First-principles data

formula & symmetry & theory & calculated energy band gap [eV] \\
\hline
TaVW3 & Cmcm, #63 & DFT (r2SCAN) & 0.0 \\
BiInSr & P3m1, #156 & hybrid DFT (HSE06) & 0.3 \\
CrVSe4 & P-6m2 & r2SCAN+rVV10 & 0.1 \\
Fe3AsN & I4/mcm & hybrid DFT (HSE06) & 0.0 \\
CsKFe2I8 & C2/m & hybrid DFT (HSE06) & 2.2 \\
AgRhF7 & Pnma & hybrid DFT (HSE06) & 1.9 \\
Rb2LiAlH6 & P-3m1 & hybrid DFT (HSE06) & 3.5 \\
C10H22N2O & C2/c, #15 & hybrid DFT (HSE06) & 6.3 \\
Ca2YZn2 & P4/mbm & DFT (r2SCAN) & 0.0 \\
Cs2I6W & Fm-3m, #225 & hybrid DFT (HSE06) & 1.0 \\
AgF6KTi & P312, #149 & hybrid DFT (HSE06) & 4.6 \\
CaCl6TlY & P-31c, #163 & hybrid DFT (HSE06) & 5.3 \\
CsRbPbS2 & C2/m & hybrid DFT (HSE06) & 1.6 \\
Ba4Pd5As5 & Cmcm & hybrid DFT (HSE06) & 0.0 \\
CeRbS3Zn & Cmcm, #63 & hybrid DFT (HSE06) & 3.3 \\
GdInPdPt & P6_3mc, #186 & DFT (r2SCAN) & 0.0 \\
EuHg3 & P6_3/mmc, #194 & DFT (r2SCAN) & 0.0 \\
BaCrO6Os & P312, #149 & hybrid DFT (HSE06) & 1.0 \\
HfIn4Ti5 & P4/mmm, #123 & DFT (r2SCAN) & 0.0 \\
K2LiPaS4 & P2/m, #10 & hybrid DFT (HSE06) & 2.9 \\
Br7Mn2Na2 & C2/m, #12 & hybrid DFT (HSE06) & 0.8 \\
Ca3AsP & P21/c & hybrid DFT (HSE06) & 1.5 \\
Ba2Pd & Pnma & DFT (r2SCAN) & 0.0 \\
IrPtTi2 & Cmmm, #65 & DFT (r2SCAN) & 0.0 \\